Formula	System	Functional	Remark	Result
polar orthorhombic (Pca21) Hf0.5Zr0.5O2 with Mg on 3.12% of the cation sites and compensating vacancies on 1.56% of the O sites	clamped to the polar phase's (001) plane at -2% biaxial strain, in its own lowest orientation, one quasi-random Zr16Hf15MgO63 cell	r2SCAN+rVV10	-	ECN(Mg) 5.5; average bond length of Mg 2.105 angstrom; ECN(Hf) 6.7; average bond length of Hf 2.125 angstrom; ECN(Zr) 6.6; average bond length of Zr 2.140 angstrom
Mg-doped antipolar orthorhombic Pbca ZrO2 with 3.12% Mg on the cation sites and 1.56% charge-compensating O vacancies on the O sites	in-plane lattice fixed to the polar phase's (001) plane at -2% biaxial strain, most stable orientation of this phase, one Zr31MgO63 special quasirandom structure	r2SCAN+rVV10	-	ECN(Mg) 5.8; average bond length of Mg 2.131 angstrom; ECN(Zr) 6.7; average bond length of Zr 2.145 angstrom; ECN(O) 3.4; average bond length of O 2.142 angstrom
Mg-doped polar orthorhombic Hf0.5Zr0.5O2 (Pca2₁) with Mg on 6.25% of cation sites and charge-compensating vacancies on 3.12% of O sites	(001) film, 0% biaxial strain, one Hf15Zr15Mg2O62 SQS	r2SCAN+rVV10	-	ECN(Mg) 5.1; average bond length of Mg 2.074 angstrom; ECN(Hf) 6.6; average bond length of Hf 2.123 angstrom; ECN(Zr) 6.6; average bond length of Zr 2.141 angstrom
Mg-doped polar orthorhombic HfO2 (Pca2₁) with Mg on 3.12% of cation sites and charge-compensating vacancies on 1.56% of O sites	(001) film, -3% biaxial strain, one Hf31MgO63 SQS	r2SCAN+rVV10	-	ECN(Mg) 5.6; average bond length of Mg 2.077 angstrom; ECN(Hf) 6.7; average bond length of Hf 2.104 angstrom; ECN(O) 3.4; average bond length of O 2.101 angstrom
anatase TiO2 with 1 Mg for Ti and 1 O vacancy in 8 formula units	lowest arrangement found, stress-free, space group Cm	r2SCAN+rVV10	not checked against measurements; the anatase cell is probably only metastable	effective co-ordination number of magnesium 4.8; largest deviation of Mg from its ideal lattice site 0.36 angstrom; largest deviation of O from its ideal lattice site 1.04 angstrom
Mg-doped polar orthorhombic ZrO2 (Pca2₁) with Mg on 9.38% of cation sites and charge-compensating vacancies on 4.69% of O sites	fully relaxed Zr29Mg3O61 supercell, one special quasi-random structure	r2SCAN+rVV10	a more distorted form of the stress-free polar phase is lower	ECN(Mg) 5.2; average bond length of Mg 2.082 angstrom; ECN(Zr) 6.5; average bond length of Zr 2.136 angstrom; ECN(O) 3.4; average bond length of O 2.133 angstrom
Mg-doped antipolar orthorhombic Pbca ZrO2 with 3.12% Mg on the cation sites and 1.56% charge-compensating O vacancies on the O sites	fully relaxed Zr31MgO63 supercell, one special quasi-random structure	r2SCAN+rVV10	-	ECN(Mg) 5.8; average bond length of Mg 2.131 angstrom; ECN(Zr) 6.7; average bond length of Zr 2.146 angstrom; ECN(O) 3.4; average bond length of O 2.144 angstrom
tetragonal (P42/nmc) Hf0.5Zr0.5O2 with Mg on 6.25% of the cation sites and compensating vacancies on 3.12% of the O sites	stress-free, one quasi-random Hf15Zr15Mg2O62 cell	r2SCAN+rVV10	-	ECN(Mg) 5.0; average bond length of Mg 2.061 angstrom; ECN(Hf) 6.5; average bond length of Hf 2.126 angstrom; ECN(Zr) 6.9; average bond length of Zr 2.158 angstrom